1. interstitial H near the interface of orthorhombic HfO2(100) on amorphous SiO2, 1.5 Å into the amorphous SiO2 from interface 2, bonded to 1 O at charge +1, bonded to 1 Hf + 1 Si at charge -1: TASK (remark: one site in one model; a metastable level in HSE06; the H stays a proton, with its electrons on the stack's own atoms; its depth differs with its charge; the same calculation in HSE06 missed its lab check) position of the 0/-1 level above the valence-band top of orthorhombic HfO₂ 1.86 eV